Simulation summary

crystal, symmetry, method, remark, energy of mixing from Ti4N and V4N in the Pm-3m structure [meV/atom]
Ti₂V₂N, "P4/mmm, tetragonal", WC, doubtful: it includes the strain energy of another functional's geometry, -8.108
Ti₅V₃N₂, "I4/mmm, tetragonal", PET-OMAD-S (machine-learned potential), doubtful: the cell and its end members may not have kept one structure, 13.37